DFT results

Task: estimate the r2SCAN+rVV10 result for a surface Ir atom (bonded to H and 9 Ir; 1.2 Å below the adsorbate-free surface's top heavy atom; one of 2 alike) beside intact adsorbed ZrCp(NMe2)3 on p(2×2)-O/Ir(111) (0.25 ML, fcc hollow) (surface concentration Γ = 0.98 nm⁻²).
Answer: bond distance R(Ir–H) 1.72 Å, min. Ir-Ir bond distance 2.69 Å and longest Ir–Ir bond length 2.73 Å